When a Hf atom (in C7H19HfN2O; bonded to O and 2 N, and to 2 O of the surface) of the adsorbed product of the step O-Hf(NEtMe)3* + MeOH → O-Hf(NEtMe)2(OMe)* + HNEtMe (earlier: Hf(NEtMe)4 binds at O-H and loses NEtMe as HNEtMe) on α-cristobalite SiO2(101) surface with 4.9 single silanol groups per nm² (areal coverage of 0.61 per square nanometer) is calculated with r²SCAN+rVV10 (remark: the product may have lower forms), the Hf-O bond distance is 1.99 Å, the distance from Hf to its nearest bonded N neighbour is 2.02 Å, the longest Hf–N bond is 2.03 Å, the minimum Hf–O bond distance to the substrate is 1.98 Å, the distance from Hf to the farthest surface O atom bonded to it is 2.56 Å and the z − z(top heavy atom of the adsorbate-free surface) is 1.4 Å.